Simulation summary

Task: estimate the GGA-PBEsol result for trigonal Ba3CaGe2O9 (P-3m1, No. 164).
Answer: theoretical energy band gap 0.0 eV